DFT results

Task: estimate the r2SCAN + Boltzmann transport with a constant mean free path result for Ta2B (I4/mcm) (r2SCAN structure) (remark: this method missed its lab check; the lattice has imaginary phonons at 295 K in one or more functionals; so anisotropic that a polycrystal's value can lie far from the mean).
Answer: ordinary weak-field Hall coefficient at 295 K (negative if electron-like) (field along a) -1.44 ×10⁻¹⁰ m³/C, ordinary weak-field Hall coefficient at 295 K (negative if electron-like) (field along c) 0.401 ×10⁻¹⁰ m³/C and ordinary weak-field Hall coefficient at 295 K (negative if electron-like) (averaged over directions) -0.823 ×10⁻¹⁰ m³/C

Task: estimate the PBEsol + Boltzmann transport with a constant relaxation time result for Sc3MgRu2 (P4/mmm) (r2SCAN structure) (remark: the same calculation in r2SCAN missed its lab check on Hall coefficients for a constant mean free path).
Answer: ordinary weak-field Hall coefficient at 295 K (negative if electron-like) (field along a) 2.28 ×10⁻¹⁰ m³/C, ordinary weak-field Hall coefficient at 295 K (negative if electron-like) (field along c) 0.333 ×10⁻¹⁰ m³/C and ordinary weak-field Hall coefficient at 295 K (negative if electron-like) (averaged over directions) 1.63 ×10⁻¹⁰ m³/C

Q: What does PBEsol + Boltzmann transport with a constant mean free path give for ReCoB (Pnma) (DFT-r2SCAN optimised structure, b_0 < a_0 < c_0) (remark: the same calculation in r2SCAN missed its lab check; a component's sign depends on the scattering that is assumed; so anisotropic that a polycrystal's value can lie far from the mean)?
A: The ordinary weak-field Hall coefficient at 295 K (negative if electron-like) (field along a) is -1.20 ×10⁻¹⁰ m³/C, the ordinary weak-field Hall coefficient at 295 K (negative if electron-like) (field along b) is -5.21 ×10⁻¹⁰ m³/C, the ordinary weak-field Hall coefficient at 295 K (negative if electron-like) (field along c) is 0.047 ×10⁻¹⁰ m³/C and the ordinary weak-field Hall coefficient at 295 K (negative if electron-like) (averaged over directions) is -2.12 ×10⁻¹⁰ m³/C.

Task: estimate the PBEsol + Boltzmann transport with a constant mean free path result for Li2CdGe (Fm-3m) (r2SCAN structure) (remark: the same calculation in r2SCAN missed its lab check; the lattice has imaginary phonons at 295 K in one or more functionals; the mean Hall coefficient's sign depends on the scattering that is assumed).
Answer: ordinary weak-field Hall coefficient at 295 K (negative if electron-like) 1.03 ×10⁻¹⁰ m³/C

Q: What does LAK + Boltzmann transport with a constant relaxation time give for Ca₅Pd₂ (C2/c) (r2SCAN-optimized geometry with lattice parameters b < c < a) (remark: the same calculation in r2SCAN missed its lab check on Hall coefficients for a constant mean free path)?
A: The ordinary weak-field Hall coefficient at 295 K (negative if electron-like) (averaged over directions) is -4.51 ×10⁻¹⁰ m³/C.

Task: estimate the LAK + Boltzmann transport with a constant relaxation time result for Cu₂Al₃ (P3̄m1) (geometry optimized at the r²SCAN level) (remark: the same calculation in r2SCAN missed its lab check on Hall coefficients for a constant mean free path).
Answer: ordinary weak-field Hall coefficient at 295 K (negative if electron-like) (field along a) 2.25 ×10⁻¹⁰ m³/C, ordinary weak-field Hall coefficient at 295 K (negative if electron-like) (field along c) 1.74 ×10⁻¹⁰ m³/C and ordinary weak-field Hall coefficient at 295 K (negative if electron-like) (averaged over directions) 2.08 ×10⁻¹⁰ m³/C

Task: estimate the HSE06 + Boltzmann transport with a constant mean free path result for LaSn (Cmcm) (r2SCAN cell and atomic positions, with b > a > c) (remark: the same calculation in r2SCAN missed its lab check; so anisotropic that a polycrystal's value can lie far from the mean).
Answer: ordinary weak-field Hall coefficient at 295 K (negative if electron-like) (field along a) 0.760 ×10⁻¹⁰ m³/C, ordinary weak-field Hall coefficient at 295 K (negative if electron-like) (field along b) 3.88 ×10⁻¹⁰ m³/C, ordinary weak-field Hall coefficient at 295 K (negative if electron-like) (field along c) 5.47 ×10⁻¹⁰ m³/C and ordinary weak-field Hall coefficient at 295 K (negative if electron-like) (averaged over directions) 3.37 ×10⁻¹⁰ m³/C

Task: estimate the r2SCAN + spin-orbit coupling + Boltzmann transport with a constant relaxation time result for LuIrSn (P6̄2m) (geometry optimized at the r²SCAN level) (remark: the same calculation in r2SCAN missed its lab check on Hall coefficients for a constant mean free path; a component's sign depends on the scattering that is assumed; so anisotropic that a polycrystal's value can lie far from the mean).
Answer: ordinary weak-field Hall coefficient at 295 K (negative if electron-like) (field along a) 1.31 ×10⁻¹⁰ m³/C, ordinary weak-field Hall coefficient at 295 K (negative if electron-like) (field along c) 16.6 ×10⁻¹⁰ m³/C and ordinary weak-field Hall coefficient at 295 K (negative if electron-like) (averaged over directions) 6.41 ×10⁻¹⁰ m³/C

Task: estimate the PBEsol + Boltzmann transport with a constant relaxation time result for CaAl₂Si₂ (P3̄m1) (geometry optimized at the r²SCAN level) (remark: the same calculation in r2SCAN missed its lab check on Hall coefficients for a constant mean free path; a component's sign depends on the scattering that is assumed; may not be converged; so anisotropic that a polycrystal's value can lie far from the mean).
Answer: ordinary weak-field Hall coefficient at 295 K (negative if electron-like) (field along a) 2.37 ×10⁻¹⁰ m³/C, ordinary weak-field Hall coefficient at 295 K (negative if electron-like) (field along c) -7.44 ×10⁻¹⁰ m³/C and ordinary weak-field Hall coefficient at 295 K (negative if electron-like) (averaged over directions) -0.903 ×10⁻¹⁰ m³/C

Task: estimate the PBEsol + Boltzmann transport with a constant mean free path result for TaIr (Pmma) (r2SCAN-optimized geometry with lattice parameters b < c < a) (remark: the same calculation in r2SCAN missed its lab check; a component's sign depends on the scattering that is assumed).
Answer: ordinary weak-field Hall coefficient at 295 K (negative if electron-like) (field along a) -0.290 ×10⁻¹⁰ m³/C, ordinary weak-field Hall coefficient at 295 K (negative if electron-like) (field along b) 0.973 ×10⁻¹⁰ m³/C, ordinary weak-field Hall coefficient at 295 K (negative if electron-like) (field along c) 0.886 ×10⁻¹⁰ m³/C and ordinary weak-field Hall coefficient at 295 K (negative if electron-like) (averaged over directions) 0.523 ×10⁻¹⁰ m³/C

Q: What does PBEsol + Boltzmann transport with electron-phonon scattering give for Heusler Rh₂CuSn (Fm3̄m) (remark: the same calculation in r2SCAN missed its lab check on Hall coefficients for a constant mean free path)?
A: The ordinary weak-field Hall coefficient at 295 K (negative if electron-like) is 3.20 ×10⁻¹⁰ m³/C and the phonon-limited Hall mobility at 295 K is 67 cm²/(V s).

Q: What does HSE06 + Boltzmann transport with a constant relaxation time give for Y₅Ge₃ (P6₃/mcm) (geometry optimized at the r²SCAN level) (remark: the same calculation in r2SCAN missed its lab check on Hall coefficients for a constant mean free path)?
A: The ordinary weak-field Hall coefficient at 295 K (negative if electron-like) (field along a) is -18.1 ×10⁻¹⁰ m³/C, the ordinary weak-field Hall coefficient at 295 K (negative if electron-like) (field along c) is -16.6 ×10⁻¹⁰ m³/C and the ordinary weak-field Hall coefficient at 295 K (negative if electron-like) (averaged over directions) is -17.6 ×10⁻¹⁰ m³/C.

Q: What does PBEsol + Boltzmann transport with a constant mean free path give for Mg₃Au (P3̄c1) (geometry optimized at the r²SCAN level) (remark: the same calculation in r2SCAN missed its lab check; a component's sign depends on the scattering that is assumed)?
A: The ordinary weak-field Hall coefficient at 295 K (negative if electron-like) (field along a) is 1.23 ×10⁻¹⁰ m³/C, the ordinary weak-field Hall coefficient at 295 K (negative if electron-like) (field along c) is -0.511 ×10⁻¹⁰ m³/C and the ordinary weak-field Hall coefficient at 295 K (negative if electron-like) (averaged over directions) is 0.651 ×10⁻¹⁰ m³/C.

Task: estimate the PBEsol + Boltzmann transport with a constant mean free path result for Pd₅As (C2/m) (crystal structure from r²SCAN, cell edges a, b, c in order of increasing length) (remark: the same calculation in r2SCAN missed its lab check).
Answer: ordinary weak-field Hall coefficient at 295 K (negative if electron-like) (averaged over directions) -0.846 ×10⁻¹⁰ m³/C

Q: What does r2SCAN + spin-orbit coupling + Boltzmann transport with a constant mean free path give for SrAuCd (Pnma) (r2SCAN structure, axes b < a < c) (remark: the same calculation in r2SCAN missed its lab check)?
A: The ordinary weak-field Hall coefficient at 295 K (negative if electron-like) (field along a) is 4.05 ×10⁻¹⁰ m³/C, the ordinary weak-field Hall coefficient at 295 K (negative if electron-like) (field along b) is -2.85 ×10⁻¹⁰ m³/C, the ordinary weak-field Hall coefficient at 295 K (negative if electron-like) (field along c) is 3.48 ×10⁻¹⁰ m³/C and the ordinary weak-field Hall coefficient at 295 K (negative if electron-like) (averaged over directions) is 1.56 ×10⁻¹⁰ m³/C.

Task: estimate the r2SCAN + spin-orbit coupling + Boltzmann transport with a constant relaxation time result for Ca₃Ga₅ (Cmcm) (crystal structure from r²SCAN, cell edges a, b, c in order of increasing length) (remark: the same calculation in r2SCAN missed its lab check on Hall coefficients for a constant mean free path; so anisotropic that a polycrystal's value can lie far from the mean).
Answer: ordinary weak-field Hall coefficient at 295 K (negative if electron-like) (field along a) -3.91 ×10⁻¹⁰ m³/C, ordinary weak-field Hall coefficient at 295 K (negative if electron-like) (field along b) 7.32 ×10⁻¹⁰ m³/C, ordinary weak-field Hall coefficient at 295 K (negative if electron-like) (field along c) 10.5 ×10⁻¹⁰ m³/C and ordinary weak-field Hall coefficient at 295 K (negative if electron-like) (averaged over directions) 4.62 ×10⁻¹⁰ m³/C

Q: What does r2SCAN + spin-orbit coupling + Boltzmann transport with a constant mean free path give for D024 ZrPt3 (P63/mmc) (r2SCAN structure) (remark: the same calculation in r2SCAN missed its lab check; a component's sign depends on the scattering that is assumed; so anisotropic that a polycrystal's value can lie far from the mean)?
A: The ordinary weak-field Hall coefficient at 295 K (negative if electron-like) (field along a) is -11.7 ×10⁻¹⁰ m³/C, the ordinary weak-field Hall coefficient at 295 K (negative if electron-like) (field along c) is 40.3 ×10⁻¹⁰ m³/C and the ordinary weak-field Hall coefficient at 295 K (negative if electron-like) (averaged over directions) is 5.66 ×10⁻¹⁰ m³/C.

Q: What does PBEsol + Boltzmann transport with a constant relaxation time give for YPdGe (Imm2) (relaxed using the r2SCAN functional, a the shortest axis and b the longest) (remark: the same calculation in r2SCAN missed its lab check on Hall coefficients for a constant mean free path; so anisotropic that a polycrystal's value can lie far from the mean)?
A: The ordinary weak-field Hall coefficient at 295 K (negative if electron-like) (field along a) is 4.72 ×10⁻¹⁰ m³/C, the ordinary weak-field Hall coefficient at 295 K (negative if electron-like) (field along b) is 14.7 ×10⁻¹⁰ m³/C, the ordinary weak-field Hall coefficient at 295 K (negative if electron-like) (field along c) is 10.5 ×10⁻¹⁰ m³/C and the ordinary weak-field Hall coefficient at 295 K (negative if electron-like) (averaged over directions) is 9.96 ×10⁻¹⁰ m³/C.

Q: What does r2SCAN + Boltzmann transport with a constant relaxation time give for Y₂CoGa₈ (P4/mmm) (geometry optimized at the r²SCAN level) (remark: this method missed its lab check on Hall coefficients for a constant mean free path; so anisotropic that a polycrystal's value can lie far from the mean)?
A: The ordinary weak-field Hall coefficient at 295 K (negative if electron-like) (field along a) is -1.87 ×10⁻¹⁰ m³/C, the ordinary weak-field Hall coefficient at 295 K (negative if electron-like) (field along c) is -3.42 ×10⁻¹⁰ m³/C and the ordinary weak-field Hall coefficient at 295 K (negative if electron-like) (averaged over directions) is -2.39 ×10⁻¹⁰ m³/C.

Task: estimate the r2SCAN + spin-orbit coupling + Boltzmann transport with a constant relaxation time result for Nb₂CS MAX phase (P6₃/mmc) (geometry optimized at the r²SCAN level) (remark: the same calculation in r2SCAN missed its lab check on Hall coefficients for a constant mean free path; a component's sign depends on the scattering that is assumed; so anisotropic that a polycrystal's value can lie far from the mean).
Answer: ordinary weak-field Hall coefficient at 295 K (negative if electron-like) (field along a) 0.441 ×10⁻¹⁰ m³/C, ordinary weak-field Hall coefficient at 295 K (negative if electron-like) (field along c) 1.45 ×10⁻¹⁰ m³/C and ordinary weak-field Hall coefficient at 295 K (negative if electron-like) (averaged over directions) 0.778 ×10⁻¹⁰ m³/C

Task: estimate the r2SCAN + spin-orbit coupling + Boltzmann transport with a constant mean free path result for C15 RbBi₂ (geometry optimized at the r²SCAN level) (remark: the same calculation in r2SCAN missed its lab check; without dispersion, so weakly bound layers or chains may lie too far apart).
Answer: ordinary weak-field Hall coefficient at 295 K (negative if electron-like) -3.23 ×10⁻¹⁰ m³/C

Q: What does r2SCAN + spin-orbit coupling + Boltzmann transport with a constant mean free path give for Ta₅GeB₂ (I4/mcm) (geometry optimized at the r²SCAN level) (remark: the same calculation in r2SCAN missed its lab check)?
A: The ordinary weak-field Hall coefficient at 295 K (negative if electron-like) (field along a) is 5.55 ×10⁻¹⁰ m³/C, the ordinary weak-field Hall coefficient at 295 K (negative if electron-like) (field along c) is 3.88 ×10⁻¹⁰ m³/C and the ordinary weak-field Hall coefficient at 295 K (negative if electron-like) (averaged over directions) is 4.99 ×10⁻¹⁰ m³/C.

Task: estimate the r2SCAN + Boltzmann transport with a constant mean free path result for GaTa4Se8 (F-43m) (r2SCAN structure) (remark: this method missed its lab check).
Answer: ordinary weak-field Hall coefficient at 295 K (negative if electron-like) -11.2 ×10⁻¹⁰ m³/C

Q: What does HSE06 + Boltzmann transport with a constant mean free path give for ScRuSi (P6̄2m) (geometry optimized at the r²SCAN level) (remark: the same calculation in r2SCAN missed its lab check; the mean Hall coefficient's sign depends on the scattering that is assumed; so anisotropic that a polycrystal's value can lie far from the mean; numerically unsure, as it hardly conducts in one direction)?
A: The ordinary weak-field Hall coefficient at 295 K (negative if electron-like) (field along a) is -0.269 ×10⁻¹⁰ m³/C, the ordinary weak-field Hall coefficient at 295 K (negative if electron-like) (field along c) is 27.0 ×10⁻¹⁰ m³/C and the ordinary weak-field Hall coefficient at 295 K (negative if electron-like) (averaged over directions) is 8.83 ×10⁻¹⁰ m³/C.

Task: estimate the HSE06 + Boltzmann transport with a constant relaxation time result for CaPd₂Al₃ (P6/mmm) (geometry optimized at the r²SCAN level) (remark: the same calculation in r2SCAN missed its lab check on Hall coefficients for a constant mean free path; a component's sign depends on the scattering that is assumed).
Answer: ordinary weak-field Hall coefficient at 295 K (negative if electron-like) (field along a) -0.317 ×10⁻¹⁰ m³/C, ordinary weak-field Hall coefficient at 295 K (negative if electron-like) (field along c) -1.47 ×10⁻¹⁰ m³/C and ordinary weak-field Hall coefficient at 295 K (negative if electron-like) (averaged over directions) -0.702 ×10⁻¹⁰ m³/C

Q: What does r2SCAN + Boltzmann transport with a constant mean free path give for PdAsS (P2₁3) (geometry optimized at the r²SCAN level) (remark: this method missed its lab check; the mean Hall coefficient's sign depends on the scattering that is assumed)?
A: The ordinary weak-field Hall coefficient at 295 K (negative if electron-like) is 5.04 ×10⁻¹⁰ m³/C.

Task: estimate the HSE06 + Boltzmann transport with a constant mean free path result for La3TiSb5 (P63/mcm) (r2SCAN structure) (remark: the same calculation in r2SCAN missed its lab check; without dispersion, so weakly bound layers or chains may lie too far apart; the mean Hall coefficient's sign depends on the scattering that is assumed; so anisotropic that a polycrystal's value can lie far from the mean).
Answer: ordinary weak-field Hall coefficient at 295 K (negative if electron-like) (field along a) 6.51 ×10⁻¹⁰ m³/C, ordinary weak-field Hall coefficient at 295 K (negative if electron-like) (field along c) -13.9 ×10⁻¹⁰ m³/C and ordinary weak-field Hall coefficient at 295 K (negative if electron-like) (averaged over directions) -0.288 ×10⁻¹⁰ m³/C

Task: estimate the HSE06 + Boltzmann transport with a constant relaxation time result for BaPdSi3 (I4mm) (r2SCAN structure) (remark: the same calculation in r2SCAN missed its lab check on Hall coefficients for a constant mean free path).
Answer: ordinary weak-field Hall coefficient at 295 K (negative if electron-like) (field along a) 2.01 ×10⁻¹⁰ m³/C, ordinary weak-field Hall coefficient at 295 K (negative if electron-like) (field along c) 2.92 ×10⁻¹⁰ m³/C and ordinary weak-field Hall coefficient at 295 K (negative if electron-like) (averaged over directions) 2.31 ×10⁻¹⁰ m³/C

Task: estimate the HSE06 + Boltzmann transport with a constant relaxation time result for YPd2O4 (I41/a) (r2SCAN structure) (remark: the same calculation in r2SCAN missed its lab check on Hall coefficients for a constant mean free path; the mean Hall coefficient's sign depends on the scattering that is assumed; so anisotropic that a polycrystal's value can lie far from the mean; numerically unsure, as it hardly conducts in one direction).
Answer: ordinary weak-field Hall coefficient at 295 K (negative if electron-like) (field along a) -3.38 ×10⁻¹⁰ m³/C, ordinary weak-field Hall coefficient at 295 K (negative if electron-like) (field along c) 0.638 ×10⁻¹⁰ m³/C and ordinary weak-field Hall coefficient at 295 K (negative if electron-like) (averaged over directions) -2.04 ×10⁻¹⁰ m³/C

Task: estimate the r2SCAN + Boltzmann transport with a constant relaxation time result for TaSe3 (P21/m) (r2SCAN structure, axes b < a < c) (remark: this method missed its lab check on Hall coefficients for a constant mean free path; without dispersion, so weakly bound layers or chains may lie too far apart; the mean Hall coefficient's sign depends on the scattering that is assumed; so anisotropic that a polycrystal's value can lie far from the mean).
Answer: ordinary weak-field Hall coefficient at 295 K (negative if electron-like) (averaged over directions) -0.107 ×10⁻¹⁰ m³/C

Task: estimate the HSE06 + Boltzmann transport with a constant mean free path result for antiperovskite Ti3InC (Pm-3m) (r2SCAN structure) (remark: the same calculation in r2SCAN missed its lab check).
Answer: ordinary weak-field Hall coefficient at 295 K (negative if electron-like) 2.38 ×10⁻¹⁰ m³/C

Q: What does HSE06 + Boltzmann transport with a constant relaxation time give for tetragonal tin monophosphide (geometry optimized at the r²SCAN level) (remark: the same calculation in r2SCAN missed its lab check on Hall coefficients for a constant mean free path; so anisotropic that a polycrystal's value can lie far from the mean)?
A: The ordinary weak-field Hall coefficient at 295 K (negative if electron-like) (field along a) is -3.24 ×10⁻¹⁰ m³/C, the ordinary weak-field Hall coefficient at 295 K (negative if electron-like) (field along c) is -2.21 ×10⁻¹⁰ m³/C and the ordinary weak-field Hall coefficient at 295 K (negative if electron-like) (averaged over directions) is -2.90 ×10⁻¹⁰ m³/C.